[ωB97M-V/C-PCM//B3LYP-D4] In–P oxidation by H2O2(aq) in InP modeled as the In(OH)2(H2O)-PH2 cluster, with 6 extra water molecules treated explicitly, 1 mol L⁻¹ etchant, oxidation via a multistep mechanism (remark: this method missed its lab check; the change with temperature is unreliable; probably too high, as this functional overestimates saddles with a long O-O bond; the metal has fewer neighbors than in many solids, so may react far more easily than its film; the metal may hold too few waters; ωB97M-V's barriers on metals are below measured ones): log₁₀(k_TST/s⁻¹) per bond (80 °C, [etchant] = 1 M) = -6.2
[PBE0-D3(BJ)/SMD//B3LYP-D4] aqueous cleavage of the Si-H bond of SiH-H on an edge of a ten-atom cage cut from silicon and capped with H, as on a (100) face (a cluster model of silicon) by water (helped by H3PO4), direct reaction in 1 M etchant without forming an adduct, 3 extra explicit solvent waters (remark: this method missed its lab check; the change with temperature is unreliable): log₁₀(k_TST/s⁻¹) per bond (80 °C, [etchant] = 1 M) = -8.3, log₁₀(k_TST/s⁻¹) per bond (160 °C, [etchant] = 1 M) = -6.3
[ωB97M-V/C-PCM//B3LYP-D4] H3PO4-mediated Cd–Te bond scission in the CdTe model cluster Cd(OH)(H2O)2-TeH in water, 3 additional explicit waters, etchant concentration 1 mol/L, via initial coordination of the entering group to the metal (remark: this method missed its lab check; the change with temperature is unreliable; the metal has fewer neighbors than in many solids, so may react far more easily than its film; the metal may hold too few waters; ωB97M-V's barriers on metals are below measured ones): log₁₀(k_TST/s⁻¹) per bond (80 °C, [etchant] = 1 M) = 5.7, log₁₀(k_TST/s⁻¹) per bond (160 °C, [etchant] = 1 M) = 7.4
[r2SCAN-D4/SMD//B3LYP-D4] water-induced Si–Si bond scission in the SiH(SiH3)2-SiH3 cluster model of silicon in aqueous solution, direct path (no adduct), 1 extra explicit water, pure water (remark: this method missed its lab check; the change with temperature is unreliable; a structure keeps a stray imaginary mode): log10 of the per-bond transition state theory rate in s⁻¹ at 80 °C in pure H2O = -11.8, log10 of the per-bond transition state theory rate in s⁻¹ at 160 °C in pure H2O = -8.5
[ωB97M-V/C-PCM//B3LYP-D4] aqueous cleavage of the Hf-N bond of Hf(NH2)3-NHHf(NH2)3 (a cluster model of a nitrogen-rich nitride of Hf) by OH⁻, 3 additional explicit water molecules, 1 M etchant, hydrolysis (remark: this method missed its lab check; the change with temperature is unreliable; the metal has fewer neighbors than in many solids, so may react far more easily than its film; the metal may hold too few waters; ωB97M-V's barriers on metals are below measured ones; forms with a further bridge, which can be much lower, were left out): log₁₀(k_TST/s⁻¹) per bond (80 °C, [etchant] = 1 M) = -1.4
[LC-ωPBE-D3(BJ)/SMD//B3LYP-D4] bond-cleaving attack of F⁻ in water on the Hf–N bond of Hf(OH)3-NHHf(OH)3 (a model cluster for an oxidized Hf nitride surface), 3 additional explicit waters, etchant concentration 1 mol/L, via initial coordination of the entering group to the metal (remark: this method missed its lab check; the change with temperature is unreliable; the metal has fewer neighbors than in many solids, so may react far more easily than its film; the metal may hold too few waters; ωB97M-V's barriers on metals are below measured ones; forms with a further bridge, which can be much lower, were left out): log₁₀(k_TST/s⁻¹) per bond (80 °C, [etchant] = 1 M) = 3.1
[DLPNO-CCSD(T)/CBS//B3LYP-D4 plus ωB97M-V/SMD solvation] oxidative attack of HO2⁻ on the Si–Si bond of the Si(SiH3)(OH)2–SiH3 cluster model of Si in water, no additional explicit water molecules, 1 M etchant, stepwise oxidation (remark: this method missed its lab check; the change with temperature is unreliable; with so few waters the barrier may be far off): log₁₀(k_TST/s⁻¹) per bond (80 °C, [etchant] = 1 M) = 8.2
[LC-ωPBE-D3(BJ)/SMD//B3LYP-D4] the aqueous cleavage of the Si-O bond of Si(OSiH3)(OH)2-OSiH3 (a cluster model of SiO2) by acid hydrolysis with H3O⁺, 6 further explicit waters, etchant at 1 mol/L, associative path (remark: this method missed its lab check; the change with temperature is unreliable; probably too high, as the hydronium must stay beside the bond): log₁₀(k_TST/s⁻¹) per bond (80 °C, [etchant] = 1 M) = -0.7, log₁₀(k_TST/s⁻¹) per bond (160 °C, [etchant] = 1 M) = -0.3
[DLPNO-CCSD(T)/CBS//B3LYP-D4 plus ωB97M-V/SMD solvation] the aqueous oxidation of the Si-H bond of Si(SiH3)3-H (a cluster model of silicon) by H2O2, no further explicit waters, etchant at 1 mol/L, one-step oxidation (remark: this method missed its lab check; the change with temperature is unreliable; a closed shell was kept, though an open one is lower; B3LYP-D4 and ωB97M-V disagree, so the saddle may be misplaced): log₁₀(k_TST/s⁻¹) per bond (80 °C, [etchant] = 1 M) = -8.2
[r2SCAN-D4/SMD//B3LYP-D4] H2O2 oxidation of the Si–H bond in Si(OSiH3)2(SiH3)-H in water in the presence of HF (cluster model of native oxide on Si), 3 extra waters included explicitly, relative to the preassociated etchant at 1 M, multistep oxidation path (remark: this method missed its lab check; the change with temperature is unreliable): decadic logarithm of the Eyring–Polanyi rate per bond in s⁻¹ at 80 °C with the pre-formed etchant complex at 1 mol dm⁻³ = -0.2
[LC-ωPBE-D3(BJ)/SMD//B3LYP-D4] the aqueous cleavage of the Si-O bond of Si(OSi(OH)3)(OH)2-OSi(OH)3 (a cluster model of SiO2) by water (helped by H3PO4), 3 further explicit waters, etchant at 1 mol/L, associative path (remark: this method missed its lab check; the change with temperature is unreliable): log₁₀(k_TST/s⁻¹) per bond (80 °C, [etchant] = 1 M) = -0.1, log₁₀(k_TST/s⁻¹) per bond (160 °C, [etchant] = 1 M) = -0.2
[ωB97M-V/C-PCM//B3LYP-D4] the aqueous cleavage of the Si-N bond of Si(OH)3-NHSi(NH2)3 (a cluster model of silicon nitride) by F⁻, 3 further explicit waters, etchant at 1 mol/L, associative path (remark: this method missed its lab check; the change with temperature is unreliable; ωB97M-V's Si-N barriers are far below those from measured etch rates): log₁₀(k_TST/s⁻¹) per bond (80 °C, [etchant] = 1 M) = 0.8
[r2SCAN-D4/SMD//B3LYP-D4] HF2⁻-mediated Si–Ge bond scission in the SiGe model cluster SiH2(GeH3)-GeH3 in water, associative pathway, 6 additional explicit waters, etchant concentration 1 mol/L (remark: this method missed its lab check; the change with temperature is unreliable; rough, as its top isn't a saddle; ωB97M-V's barriers for Ge and SiGe are far above those from measured etch rates): log₁₀(k_TST/s⁻¹) per bond (80 °C, [etchant] = 1 M) = -1.7
[PBE0-D3(BJ)/SMD//B3LYP-D4] the aqueous cleavage of the Si-N bond of Si(CH3)(NH2)2-NHSiH3 (a cluster model of SiCN) by HF with HCl, 3 further explicit waters, etchant at 1 mol/L, its parts already together, associative path (remark: this method missed its lab check; the change with temperature is unreliable; probably overstates the barrier, as another protonated group would leave first; ωB97M-V's Si-N barriers are far below those from measured etch rates): decadic logarithm of the Eyring–Polanyi rate per bond in s⁻¹ at 80 °C with the pre-formed etchant complex at 1 mol dm⁻³ = 5.4
[LC-ωPBE-D3(BJ)/SMD//B3LYP-D4] aqueous cleavage of the Ge-Ge bond of Ge(OGeH3)3-GeH3 (a cluster model of germanium under its native oxide) by HF2⁻, associative pathway, 3 additional explicit waters, etchant concentration 1 mol/L (remark: this method missed its lab check; the change with temperature is unreliable; rough, as its top isn't a saddle; ωB97M-V's barriers for Ge and SiGe are far above those from measured etch rates): log₁₀(k_TST/s⁻¹) per bond (80 °C, [etchant] = 1 M) = -12.5
[ωB97M-V/C-PCM//B3LYP-D4] water attack on cluster-modeled InN (In(OH)F(H2O)-NHIn(OH)2(H2O)) with In-N bond rupture in aqueous solution, +3 explicit H2O, pure H2O, hydrolysis (remark: this method missed its lab check; the change with temperature is unreliable; the metal has fewer neighbors than in many solids, so may react far more easily than its film; the metal may hold too few waters; ωB97M-V's barriers on metals are below measured ones; forms with a further bridge, which can be much lower, were left out): log10 of the per-bond transition state theory rate in s⁻¹ at 80 °C in pure H2O = 2.9